First-principles data

With G0W0@ωB97X-D3(BJ)//ωB97X-D3(BJ), we obtain for gaseous Al(C5Me5)Me (name: methyl(pentamethylcyclopentadienyl)aluminium) (remark: not checked against measurements) a binding energy of occupied level 7 (counted from the highest, with levels of like energy grouped) of 12.7 eV, a binding energy of occupied level 8 (counted from the highest, with levels of like energy grouped) of 12.8 eV, a binding energy of occupied level 9 (counted from the highest, with levels of like energy grouped) of 12.9 eV, a binding energy of occupied level 10 (counted from the highest, with levels of like energy grouped) of 13.1 eV, a binding energy of occupied level 11 (counted from the highest, with levels of like energy grouped) of 13.1 eV and a binding energy of occupied level 12 (counted from the highest, with levels of like energy grouped) of 13.4 eV.